First-principles data

rev-vdW-DF2 run on tetragonal TiRuAgAl in I-4m2, neutral Ru_Ag defect, 36-atom simulation cell finished: mean density of states in a window of roughly ±0.4 eV centred on EF = 0.576 states/eV per atom
DFT (PBEsol) run on trigonal La7YCo3 in P3 finished: mean density of states in a window of roughly ±0.4 eV centred on EF = 1.182 states/eV per atom
r2SCAN+rVV10 run on Nb2W2S5Se3 in Pm finished: mean density of states in a window of roughly ±0.4 eV centred on EF = 0.473 states/eV per atom
DFT-LDA run on orthorhombic InGa2N2As in Imm2, neutral v_Ga defect (next to 2 N), 30-atom simulation cell finished: mean density of states in a window of roughly ±0.4 eV centred on EF = 0.103 states/eV per atom
DFT (PBEsol) run on tetragonal Sr2MgCu3As4 in P-4m2, neutral v_Mg defect, 40-atom simulation cell finished: mean density of states in a window of roughly ±0.4 eV centred on EF = 0.273 states/eV per atom
TM run on Zr3S2Te4 in P3m1, Bi substituting for Zr (site 2 of 3), 1 in 12 finished: mean density of states in a window of roughly ±0.4 eV centred on EF = 0.252 states/eV per atom
DFT (PBEsol) run on hexagonal YZr11 in P6/mmm, Dy_Y defect, 1-in-4 replacement finished: mean density of states in a window of roughly ±0.4 eV centred on EF = 1.353 states/eV per atom, spin polarisation near the Fermi level = -6.74 %, total magnetic moment per cell = 4.734 μ_B, largest atomic spin magnetic moment = 4.791 μ_B
MS-B86bl run on TiTaNbC3 in P3m1, neutral C vacancy (site 3 of 6), 48-atom cell finished: mean density of states in a window of roughly ±0.4 eV centred on EF = 0.318 states/eV per atom
DFT (PBEsol) run on hexagonal MgFe6P4 in P-6m2, Zn_Fe defect (11-fold site), 8.33% Zn-doped finished: mean density of states in a window of roughly ±0.4 eV centred on EF = 0.813 states/eV per atom, spin polarisation near the Fermi level = -12.49 %, total magnetic moment per cell = 2.385 μ_B, largest atomic spin magnetic moment = 0.980 μ_B
optB88-vdW run on MgLa2Pd3As4 in P-4m2 finished: mean density of states in a window of roughly ±0.4 eV centred on EF = 0.338 states/eV per atom
r2SCAN meta-GGA run on rhombohedral HfNbTi3C5 in R3m finished: mean density of states in a window of roughly ±0.4 eV centred on EF = 0.207 states/eV per atom
r2SCAN meta-GGA run on tetragonal Ba3Sr4 in I4/mmm, Ta_Sr defect (next to 6 Ba and 8 Sr), 1-in-20 replacement finished: mean density of states in a window of roughly ±0.4 eV centred on EF = 1.513 states/eV per atom